Calculated properties

* MgIr8 in I4/mmm, (110) surface, 11.5 Å film: r2SCAN+D3(BJ) E_vac − E_F 5.44 eV
* Sc4PS4 in I4/m, (110) face, film 5.8 angstroms in thickness: DFT-LDA E_vac − E_F 3.94 eV
* BiGa4In, (11-20) slab, ~7 Å thick, outermost Ga replaced by Zn: r²SCAN (remark: doubtful) E_vac − E_F 4.16 eV
* PdNbHf, (100) slab, thickness: approx. 8 Å, indexing: ordered cell, substitution: Pt for outermost Pd: r²SCAN E_vac − E_F 3.71 eV